1. Ti vacancy in a stack of monoclinic HfO2(010) between TiN(001) electrodes with 3.7 more O per nm², 4.2 Å into the electrode, measured from interface 1, bonded to 6×N, 9.4×10¹³/cm²: LAK (remark: one site in one model; not checked against measurements) formation energy at the electrode's Fermi level (against hcp Ti) 2.25 eV